Simulation summary

crystal & space group & theory & E_hull [meV atom⁻¹] & volumetric mass density [g cm⁻³] \\
\hline
Na2CoU2(C2O4)6·4H2O & P-1 & r²SCAN+U & 46 & 3.35 \\